Within RPBE at r2SCAN's lattice, C on As's site in zinc-blende GaAs (F-43m) (charge -1, Td symmetry) is found to have a mean distance from C to 4 Ga neighbours (for the defect's C, 64-site cell, one k-point) of 2.050 Å.